DFT results

Formula & Symmetry & Case & Method & Result & lab value \\
\hline
FeRhAs & Pnma & - & DFT (PBE) & formation energy per atom -0.17 eV atom⁻¹ & - \\
K2CoO2 & P21/c & - & DFT (r2SCAN) & current spin polarization along the optimal direction 0.0 %; max. AM spin splitting 0.00 eV; average altermagnetic spin splitting 0.000 eV; E(lowest non-altermagnetic order) − E(lowest altermagnetic order) -129.5 meV per magnetic atom & - \\
YCrV2O6 & C2/c, no. 15 & - & DFT (PBE) & largest atomic magnetic moment 2.37 μB; magnetization 0.00 T; min(E_non-FM) − EFM -6 meV per magnetic atom & - \\
otavite (CdCO3) & R-3c & - & DFT (r2SCAN) & formation energy per atom -1.51 eV atom⁻¹ & formation enthalpy = -751 kJ/mol (298 K) \\
Li7Y3Ag2P6 & P31m & - & DFT (r2SCAN) & magnetic moment 0.00 μB per atom & - \\
Li2Gd2InSn & P-4m2, no. 115 & - & DFT (r2SCAN) & formation energy per atom -0.34 eV atom⁻¹ & - \\
SnSe & P3m1, no. 156 & - & vdW-DF-cx & calculated density 5.79 g/cm3; formation energy with respect to competing phases 103 meV atom⁻¹; N(EF) 0.11 per eV per atom & SnSe (Pnma): density = 6.179 g/cm³ \\
Ru2ZrSb & I4/mmm, no. 139 & - & DFT (r2SCAN) & volume per atom 16.8 Å³/atom & - \\
PbC6ClF & P-1, no. 2 & - & r2SCAN+rVV10 & volume per atom 14.2 Å³/atom & - \\
NiMnO(AsO4) & C2/c & - & DFT (r2SCAN) & largest atomic magnetic moment 3.32 μB; magnetization 0.25 T; min(E_non-FM) − EFM -17 meV per magnetic atom & - \\
SiAs2S5 & P-421m, no. 113 & - & r2SCAN+D4 & formation energy per atom -0.35 eV atom⁻¹ & - \\
Y3NiAl3Ge2 & P-62m, no. 189 & - & DFT (PBE) & formation energy per atom -0.76 eV atom⁻¹ & - \\
PdTlPb6 & I4/m & - & DFT (r2SCAN) & calculated density 11.10 g/cm3; formation energy with respect to competing phases 22 meV atom⁻¹; atomization energy per atom 2.96 eV atom⁻¹; N(EF) 0.48 per eV per atom & - \\
Fe2SiO4 & Imm2, no. 44 & - & DFT (r2SCAN) & calculated energy gap 0.00 eV & - \\
NbSeI3 & C2/c & - & hybrid DFT (HSE06) & calculated energy gap 1.53 eV & - \\
La2MnAlO6 & P21/c, no. 14 & u: 7.5, double counting: following, kelvin: 600 & PBEsol+DMFT at 600 K with U = 7.5 eV, paramagnetic & band gap of the paramagnetic state from DMFT 1.1 eV; largest long-time local moment (z component, paramagnetic DMFT) 3.9 μB; largest equal-time local moment ⟨m_z²⟩^(1/2) from dynamical mean-field theory (DMFT) 3.96 μB & - \\